crystal; system; theory; remark; E_a from the adsorbed reactant [eV]; E_a,app (from the gas-phase reactant) [eV]
reaction Ru(C6H6)(chd)* → Ru(cyclo[CH2CHCHCHCHCH])(C6H6)* + H* on Ru(10-15); chd: 1,3-cyclohexadiene; rev-vdW-DF2; "this method missed its lab check; DFT didn't follow the whole path"; 0.42; -3.66